Computed values

Calculations on Hf0.5Zr0.5O2:Ti (12.5 cat%) in the monoclinic P21/c phase (clamped to the polar phase's (111) plane at -2% biaxial strain, in its own lowest orientation, one quasi-random Hf14Zr14Ti4O64 cell) with r2SCAN+rVV10 (remark: the monoclinic phase is strongly distorted) yield a mean Bader charge of Ti of 2.36 e, a mean Bader charge of Hf of 2.72 e, a mean Bader charge of Zr of 2.68 e and a mean Bader charge of O of -1.33 e.